Task: estimate the r2SCAN result for tetragonal Mn3FeCo4 (space group P4/mmm, #123).
Answer: Mn-3d N(EF) per eV per Mn atom 0.66, Fe-3d N(EF) per eV per Fe atom 0.099 and Co-3d N(EF) per eV per Co atom 0.58

Q: What does r2SCAN+rVV10 give for orthorhombic AgGa4Te7 (space group Pmn2_1, #31)?
A: The calculated VBM–CBM gap is 0.1 eV.

Task: estimate the r2SCAN result for monoclinic Ti2Nb6Sn (space group C2/m, #12).
Answer: density of states at the Fermi energy including spin-orbit interaction 1.03 per eV per atom

Q: What does r2SCAN give for orthorhombic LaGe5 (space group Immm, #71)?
A: The ε″ (interband, 0.5 eV) is 53, the ε″ (interband, 0.75 eV) is 42, the ε″ (interband, 1 eV) is 38, the ε″ (interband, 1.25 eV) is 41, the ε″ (interband, 1.5 eV) is 39 and the ε″ (interband, 2 eV) is 31.